Calculated properties

[r²SCAN] monoclinic Cu₃Ni₂Y₂ [C2/m]: states at the Fermi level per eV per atom of its element (Y 4d) = 0.69, states at the Fermi level per eV per atom of its element (Ni 3d) = 0.46, states at the Fermi level per eV per atom of its element (Cu 3d) = 0.098
[r2SCAN+rVV10] monoclinic BiGe₂Te₃Y₆ [C2/m]: interband ε2 (0.5 eV) = 0.56, interband ε2 (0.75 eV) = 0.29, interband ε2 (1 eV) = 1.0, interband ε2 (1.25 eV) = 5.1, interband ε2 (1.5 eV) = 10, interband ε2 (2 eV) = 11
[r²SCAN] Zr6FeP2 [P-62m]: mean Bader charge (Zr) = 0.99 e, mean Bader charge (Fe) = -1.98 e, mean Bader charge (P) = -1.98 e
[r²SCAN] orthorhombic CuIn₄RhSc₂ [Amm2]: plasma frequency = 3.52 eV, rms Fermi velocity = 4.86 ×10⁵ m/s, resistivity times mean free path = 20.5 ×10⁻¹⁶ Ω m², lowest plasma frequency = 2.57 eV, highest plasma frequency = 4.36 eV, resistivity times mean free path along best axis = 13.7 ×10⁻¹⁶ Ω m²
[r2SCAN+U] rhombohedral CrMo₂O₆V [R3]: field gradient Vzz (Cr) = -0.68 ×10²¹ V/m², field gradient's asymmetry (Cr) = 0.00, quadrupole coupling size (Cr) = 2.45 MHz, highest NQR line (Cr) = 1.23 MHz, field gradient Vzz (V) = 7.36 ×10²¹ V/m², field gradient's asymmetry (V) = 0.00
[r²SCAN] Ba2MgGa3 [Cm]: interband ε2 (3 eV) = 15, interband ε2 (5 eV) = 3.9
[r²SCAN] Ni2GaAl4 [R-3m]: field gradient Vzz (Ni) = -1.43 ×10²¹ V/m², field gradient's asymmetry (Ni) = 0.00, quadrupole coupling size (Ni) = 5.61 MHz, highest NQR line (Ni) = 2.80 MHz, field gradient Vzz (Ga) = -15.5 ×10²¹ V/m², field gradient's asymmetry (Ga) = 0.00
[r2SCAN+rVV10 shifted to the HSE06 gap] monoclinic C₃H₈N₄O₂S [P2₁/c]: refractive index at 589 nm (at 51° from c) = 1.63, refractive index at 589 nm (along b) = 1.70, refractive index at 589 nm (at 25° from a) = 1.94
[r2SCAN+rVV10] cubic CaCl₆Cs₂Sn [Fm3̄m]: formation energy = -2.18 eV/atom
[r2SCAN+U] orthorhombic CuMnO₄V [Cmcm]: elastic constant (C11) = 190 GPa, elastic constant (C12) = 76.9 GPa, elastic constant (C13) = 79.0 GPa, elastic constant (C22) = 171 GPa, elastic constant (C23) = 102 GPa, elastic constant (C33) = 225 GPa
[r²SCAN] monoclinic Ag₃BaGa₂ [C2/m]: resistivity times mean free path along worst axis = 30.1 ×10⁻¹⁶ Ω m²
[r²SCAN] tetragonal CrHfSi [P4/nmm]: nearest neighbours (Cr–Si) = 2.55 Å, nearest neighbours (Hf–Si) = 2.72 Å
[r²SCAN] BiTiGeO6 [P-31c]: states at the Fermi level = 0.28 per eV per atom
[r2SCAN shifted to the HSE06 gap] orthorhombic Ga₄In₁₂Ir₂O₁₅ [Pnn2]: refractive index at 589 nm (along a) = 2.80, refractive index at 589 nm (along b) = 2.87, refractive index at 589 nm (along c) = 2.60
[r2SCAN+rVV10 shifted to the HSE06 gap] monoclinic Br₈In₃Tl [C2/m]: onset of direct absorption at 1 per μm = 3.37 eV, calculated onset above band gap = 0.03 eV, onset of direct absorption at 10 per μm = 4.32 eV, direct absorption at 589 nm = 0.00 per μm, efficiency of an ideal solar cell 0.5 μm thick by direct absorption = 1.8 %
[r²SCAN] monoclinic Mg₅Pd₆Sc [P2/m]: resistivity times mean free path along worst axis = 13.7 ×10⁻¹⁶ Ω m²